Simulation summary

Within GGA-PBE, the silver arsenide Ag5As [R32] is found to have a DOS at EF of 0.245 states/eV per atom. Within GGA-PBE, Au4In3Sn [Pmm2] (-3.6% uniaxial strain along [001], other dimensions held) (remark: doubtful) is found to have a strain-induced change in total energy of 10.37 meV per atom. the yttrium scandium nitride Y2Sc3N5 [R-3m] was studied in GGA-PBEsol, where its cell volume per atom equals 12.4 Å3/atom. the titanium tungsten oxide TiWO5 [Pm] (lattice parameters set to SnWO5 values) was studied in GGA-PBEsol, where its mean nearest-neighbour (NN) spacing equals 1.859 Å and its ⟨dNN⟩ (Ti site, 5-fold coordination) equals 1.998 Å.